DFT results

We ran SevenNet-0 (machine-learned potential) on Sc6TaVO2 in Fm-3m and found that its average volume per atom is 17.7 A^3/atom.
When GeO2 in Cc is calculated with PBEsol, the static dielectric constant ε_0 is 5.4. In the lab, GeO2 (phase not stated) shows a static permittivity of 7.44 (in the basal plane, 298 K, infrared).
We ran PBEsol on RhCd2 in P4/mmm and found that its average volume per atom is 20.3 A^3/atom.
When Ti2HfSb in P4/mmm (on the lattice of Ti2NbSb) is calculated with MS-PBEl, the theoretical bandgap is 0.00 eV.
When Ba3PCl3 in Pm-3m (on the lattice of Sr3PCl3) is calculated with SCAN0, the theoretical bandgap is 1.94 eV.
When WMn2Ga in P4/mmm is calculated with PBEsol, the electronic DOS in a window of about ±0.4 eV centered on the Fermi energy is 0.968 states/eV per atom, the spin polarization P close to the Fermi level is -26.72 %, the highest zone-center phonon frequency of the computed cell is 287.2 1/cm and the largest local magnetic moment (spin contribution) is 0.336 μ_B.
When SeS in P1 (+3% biaxial strain in the (010) plane) is calculated with r²SCAN+rVV10 (remark: doubtful: it relaxed to a cell whose proportions differ from the given one's by over 8%), the theoretical bandgap is 1.20 eV.
When Zr6AlSn in P4/mmm is calculated with r²SCAN, the room-temperature resistivity is 70.7 uOhm cm.
When WN in Cm is calculated with optB86b-vdW, the electronic DOS in a window of about ±0.2 eV centered on the Fermi energy is 0.132 states/eV per atom.
We ran AM05 on B2PN in R3m and found that its lowest Γ-point phonon frequency excluding acoustic modes (imaginary reported as negative) is 289.7 1/cm.
We ran PBEsol on Mg2Se3O in P21 (on the lattice of Mg2S3O) (remark: doubtful) and found that its average electronic part of the relative permittivity is 10.07 and its zero-frequency electronic refractive index (directional average) is 3.174.
When ZrAuCd2 in P4/mmm is calculated with OFR2, the heat of formation is -0.21 eV atom⁻¹.
We ran LDA on Sn2Ge5Si in P3m1 (+3% uniaxial strain along [0001]) and found that its average volume per atom is 24.7 A^3/atom.
When Ca2CuO3 in Immm (+2% biaxial strain in the (100) plane) is calculated with MS0, the electronic DOS in a window of about ±0.2 eV centered on the Fermi energy is 0.117 states/eV per atom.
When Mn2Co3Al in Cmmm (+1.5% biaxial strain in the (100) plane) is calculated with MACE-MPA-0 (machine-learned potential), the average volume per atom is 12.0 A^3/atom.
When BeGePAs in I212121 is calculated with DD-RSH-CAM, the theoretical lowest direct bandgap is 1.745 eV.